{"formula": "GeO", "case": "freestanding sheet", "xc": "SCAN", "ionization potential [eV]": 5.99}
{"formula": "BiSbSe2Te", "case": "freestanding sheet", "xc": "GGA-PBEsol", "ionization potential [eV]": 5.58}
{"formula": "Al4TeSeS2", "case": "freestanding sheet", "xc": "LAK", "remark": "doubtful", "ionization potential [eV]": 5.69}
{"formula": "VReS4", "case": "freestanding sheet, +3% uniaxial strain along a shortest lattice vector", "xc": "optB88-vdW", "ionization potential [eV]": 5.61}
{"formula": "MoSSe", "case": "freestanding sheet", "xc": "GGA-PBE", "remark": "doubtful", "ionization potential [eV]": 6.00}
{"formula": "Pb2Si4As3P3", "case": "sheet, on the lattice of Si4Ge2As3P3", "xc": "HSE06@PBE", "remark": "doubtful", "ionization potential [eV]": 5.30}
{"formula": "CrCl3", "case": "freestanding sheet, +1.5% biaxial strain in its plane", "xc": "MS2", "ionization potential [eV]": 7.35}
{"formula": "GaTe", "case": "freestanding sheet", "xc": "PBE+D3(BJ)", "ionization potential [eV]": 5.30}
{"formula": "GaSe", "case": "freestanding sheet, +2% biaxial strain in its plane", "xc": "HSE", "ionization potential [eV]": 6.28}
{"formula": "CdMnCl4", "case": "freestanding sheet, +1% uniaxial strain in its plane, at right angles to a shortest lattice vector", "xc": "HSE", "ionization potential [eV]": 7.80}
{"formula": "Mg2H2O3", "case": "freestanding sheet, +3% biaxial strain in its plane", "xc": "HSE06@PBE", "ionization potential [eV]": 5.20}
{"formula": "SnSSe", "case": "freestanding sheet, -1.2% biaxial strain in its plane", "xc": "rev-vdW-DF2", "remark": "doubtful", "ionization potential [eV]": 6.06}
{"formula": "BiSbSeTe2", "case": "freestanding sheet, +4.5% uniaxial strain in its plane, at right angles to a shortest lattice vector", "xc": "PBE0@PBE", "ionization potential [eV]": 5.79}
{"formula": "ZrSe2", "case": "freestanding sheet", "xc": "HSE", "ionization potential [eV]": 6.00}
{"formula": "Sn2S3Se", "case": "freestanding sheet", "xc": "r²SCAN", "remark": "doubtful", "ionization potential [eV]": 6.61}
{"formula": "GeBi2Te4", "case": "freestanding sheet", "xc": "GGA-PBEsol", "ionization potential [eV]": 5.16}
{"formula": "GeSnS2Se2", "case": "freestanding sheet, -1.2% biaxial strain in its plane", "xc": "HSE", "ionization potential [eV]": 6.17}
{"formula": "Mo2S3Se", "case": "freestanding sheet", "xc": "HSE", "remark": "doubtful", "ionization potential [eV]": 5.98}
{"formula": "PdSeO3", "case": "freestanding sheet, -1.5% biaxial strain in its plane", "xc": "r²SCAN", "ionization potential [eV]": 5.44}
{"formula": "In2SeS", "case": "freestanding sheet, +1.5% biaxial strain in its plane", "xc": "PBE+D4", "remark": "doubtful", "ionization potential [eV]": 6.01}
{"formula": "Cd2SnBr6", "case": "sheet", "xc": "GGA-PBE", "ionization potential [eV]": 6.46}
{"formula": "NiI2", "case": "freestanding sheet", "xc": "GGA-PBE", "ionization potential [eV]": 5.24}
{"formula": "GaS", "case": "freestanding sheet", "xc": "PBE+D3", "ionization potential [eV]": 5.81}
{"formula": "MoSeTe", "case": "freestanding sheet", "xc": "r²SCAN+rVV10", "ionization potential [eV]": 5.17}